First-principles data

VN (P-6m2), Al migration by the vacancy mechanism, starting from Al on N's site and a vacancy of N, whose lowest pair has Al moved to V's site / optB86b-vdW on r2SCAN geometries (remark: not checked against measurements; a structure wasn't relaxed in its final electronic state; the host rearranges differently round the pair and the lone vacancy) / Eb(solute–vacancy), with Eb > 0 for attraction: 0.77 eV
NbC (Fm-3m, no. 225), Rh diffusion by exchange with a vacancy, substitutional on the Nb site, paired with V_Nb / PBEsol on r2SCAN geometries (remark: not checked against measurements; the ideal crystal is unstable in this method) / Eb(solute–vacancy), with Eb > 0 for attraction: 0.22 eV
IrO₂ (P4₂/mnm, no. 136), Re diffusion by exchange with a vacancy, substitutional on the Ir site, paired with V_Ir / RPBE on r2SCAN geometries (remark: not checked against measurements) / Eb(solute–vacancy), with Eb > 0 for attraction: 1.56 eV
NbSi₂ (P6₂22, no. 180), In diffusion by exchange with a vacancy, substitutional on the Si site, paired with V_Si / RPBE on r2SCAN geometries (remark: not checked against measurements) / Eb(solute–vacancy), with Eb > 0 for attraction: 0.28 eV
IrAl (Pm-3m, no. 221), Cu diffusion by exchange with a vacancy, substitutional on the Al site, paired with V_Al / optB86b-vdW on r2SCAN geometries (remark: not checked against measurements; may not be converged with the cell's size) / Eb(solute–vacancy), with Eb > 0 for attraction: -0.24 eV
RhSi (Pnma), Ti migration by the vacancy mechanism, on Rh's site, paired with a vacancy of Rh, axes b < a < c / PBEsol on r2SCAN geometries (remark: not checked against measurements) / Eb(solute–vacancy), with Eb > 0 for attraction: 0.31 eV
Ru₂Al₃ (I4/mmm, no. 139), Si diffusion by exchange with a vacancy, starting from an Si_Ru–V_Ru pair, whose minimum-energy arrangement puts Si on the Al sublattice / optB86b-vdW on r2SCAN geometries (remark: not checked against measurements; may not be converged with the cell's size; the host rearranges differently round the pair and the lone vacancy) / Eb(solute–vacancy), with Eb > 0 for attraction: 1.11 eV
Ni2Si (Pnma), Bi migration by the vacancy mechanism, starting from Bi on Ni's site and a vacancy of Ni, whose lowest pair has Bi moved to Si's site, axes b < a < c / DFT (r2SCAN) (remark: not checked against measurements; the host rearranges differently round the pair and the lone vacancy) / Eb(solute–vacancy), with Eb > 0 for attraction: 1.48 eV
TaB2 (P6/mmm), Sb migration by the vacancy mechanism, on Ta's site, paired with a vacancy of Ta / DFT (r2SCAN) (remark: not checked against measurements; the ideal crystal is unstable in this method) / Eb(solute–vacancy), with Eb > 0 for attraction: 0.52 eV
NbAl₃ (I4/mmm, no. 139), Co diffusion by exchange with a vacancy, substitutional on the Al site, paired with V_Al / DFT (r2SCAN) (remark: not checked against measurements) / Eb(solute–vacancy), with Eb > 0 for attraction: -0.12 eV
ScAl (Pm-3m, no. 221), Cr diffusion by exchange with a vacancy, substitutional on the Al site, paired with V_Al / RPBE on r2SCAN geometries (remark: not checked against measurements) / Eb(solute–vacancy), with Eb > 0 for attraction: -0.05 eV